Calculated properties

At the vdW-DF-C09 level, the (11-20) surface of LaY (P-6m2) (10.7 Å film) (remark: doubtful: it includes the strain energy of another functional's geometry) shows a surface energy per unit area of 1.20 J m⁻².

At the DFT (r2SCAN) level, Sn2SiGeO8 (Immm, No. 71) (remark: doubtful: it includes the strain energy of another functional's geometry) shows a mixing energy relative to SnGeO4 and SnSiO4 in the Cmmm structure of 3.489 meV atom⁻¹.

At the DFT (PBE) level, Bi substituting for Te in HgTe (F-43m) (6.25% Bi) shows a calculated energy gap between occupied and unoccupied states of 0.000 eV.

According to DFT (PBEsol), TaAs2 (tantalum diarsenide) (C2/m, No. 12) (remark: doubtful: it includes the strain energy of another functional's geometry) has a ΔH_f of -0.51 eV/atom.

According to DFT (PBEsol), tetragonal gamma-lithium aluminum oxide has a calculated widest band gap in the vicinity of the Fermi level of 4.628 eV and a calculated energy gap between occupied and unoccupied states of 4.628 eV.

According to DFT (PBEsol), the (110) surface of B2 CoFe (Pm-3m) (4.0 Å film) has a calculated E_g of 0.00 eV. When bulk CoFe (phase not stated) is measured, the band gap is 0 eV (metallic, no gap).

According to DFT (PBEsol), SnHfGe2O8 (P2/m, No. 10) has a mean atomic volume of 10.9 Å³ per atom.

According to BLYP, the (110) surface of monoclinic Nb6C5 (C2/m) (4.5 Å film) has a work function of 2.65 eV.

According to DFT (PBEsol), TiGeSi (C2/c) has a minimum nearest-neighbour distance of 2.556 Å.

According to DFT (PBE), GaAlN2(10-10) (R-3m, No. 166) (5.1 Å thick film) has a mean nearest-neighbour distance of 1.834 Å, a vertical distance between the film's topmost and bottommost nuclei of 7.018 Å and a minimum nearest-neighbour distance of 1.769 Å.

According to DFT (PBEsol), Pb4SeS3 (Pm-3m, No. 221) has a length of lattice vector a of 5.961 Å.

According to DFT (PBE), Zn2STe(11-20) (R3m, No. 160) (4.0 Å thick film) has a calculated E_g of 3.14 eV. In experiments on bulk ZnS0.5Te0.5 (alloy), the band gap is 2.36 eV.

At the PBE+D3(BJ) level, a sheet of 1T-VTe2 (P-3m1) (1 layer) shows a ΔH_f of -0.16 eV/atom.

At the PET-OMat-S (machine-learned potential) level, TiIn2MgN4(11-20) (P-6m2, No. 187) (8.8 Å thick film) shows a surface energy per unit area of 1.23 J m⁻².

At the DFT (PBEsol) level, CdZrS3 (R-3c) shows a mean atomic volume of 22.0 Å³ per atom.

At the PBE+D3 level, a sheet of γ-GaSe (R3m) (2 layers) shows an IP of 5.45 eV. Experimentally, GaSe (phase not stated) has an ionisation energy of 5.4 eV.

At the DFT (PBE) level, a neutral missing gallium atom (V(Ga)) (site 2 of 4) in AlGa2As3 (P1, No. 1) (24-atom host supercell, chemical potentials taken from the elemental phases) (remark: doubtful: it includes the strain energy of another functional's geometry) shows an E_f of 3.01 eV.

At the DFT (PBE) level, the (101) surface of CuO (P42/mmc) (7.6 Å film) shows a work function of 5.46 eV. Experimentally, CuO (C2/c) has a work function of 5.34 eV (photoemission).

At the DFT (PBEsol) level, TaCaO3 (Pm-3m, No. 221) shows a mean atomic volume of 12.7 Å³ per atom.

At the PET-OMAD-S (machine-learned potential) level, CdSnP2 (cadmium tin phosphide) (P3m1, No. 156) shows a mean atomic volume of 25.3 Å³ per atom.

According to HSE06@PBE, RbO3Cl (R3m) has a calculated minimum direct band gap of 6.993 eV.

According to PBE+D3(BJ), a 2D sheet of TaNbO4 (Cm, No. 8) (1 layer thick) has an electronic DOS in a window of about ±0.2 eV centered on the Fermi energy of 0.513 states/eV per atom.

At the RPBE level, a thin film exposing the (100) face of Al2O3 (aluminum oxide) (~12 Å thick) shows an IP of 6.77 eV.

According to DFT (r2SCAN), Al6PSb2As3 (Pm, No. 6) has a hole effective mass (harmonic mean over directions) of 0.259 m0 and a mixing energy relative to Al6PAs5 and Al6PSb5 in the Pm structure of 32.15 meV atom⁻¹.

At the PBEsol+D3(BJ) level, a sheet of In8Te2Se5S (Pm) (2 layers) (remark: doubtful) shows an IP of 5.49 eV.

According to DFT (PBEsol), tin replacing phosphorus (Sn(P)) in CuSrP (P6_3/mmc, No. 194) (sublattice concentration 1/8) has an electronic DOS in a window of about ±0.4 eV centered on the Fermi energy of 0.200 states/eV per atom.

According to DFT (PBEsol), CuPt-ordered AlGaAs2(11-20) (4.0 Å thick film) has a conduction band minimum below the vacuum level of 3.79 eV.

According to PET-OMat-S (machine-learned potential), Zn2Cu3 (Immm, No. 71) has a ΔH_f of -0.08 eV/atom.

According to r²SCAN+D3(BJ), a 2D sheet of paraguanajuatite (bismuth(III) selenide) (1 layer thick) has a mean nearest-neighbour distance of 2.895 Å, a thickness between the outermost atoms of 7.005 Å and a length of lattice vector a of 4.131 Å.

At the DFT (PBE) level, a neutral Sc vacancy in Cu2ScGaO4 (P-3m1) (32-atom cell) shows an average outward relaxation of the first-neighbor shell around the defect of 0.166 Å and a maximum atomic displacement in the host lattice of 0.166 Å.

At the HSE06@PBE level, ZnMgO2(11-20) (P3m1, No. 156) (9.9 Å thick film) shows a conduction band minimum below the vacuum level of 3.47 eV.

At the PBE+D3(BJ) level, Ga2TeSe (P3m1, No. 156) shows a bulk modulus B_0 of 30 GPa.